DFT results

DFT-HSE06 predicts that rhombohedral PtMgO₃ in R3c, #161 has an E_f of -1.42 eV atom⁻¹.

N12 predicts that tetragonal ZnCs₂SiTe₄ in I-42m, #121 has an E_f of -0.55 eV atom⁻¹.

PET-OMAD-S (machine-learned potential) gives cubic Ag₃Ge in Pm-3m, #221 an E_f of 0.07 eV atom⁻¹.

DFT-r2SCAN predicts that rhombohedral ordered Cd₀.₂₅Hg₀.₅Zn₀.₂₅Te in R3m, #160 has an E_f of -0.36 eV atom⁻¹.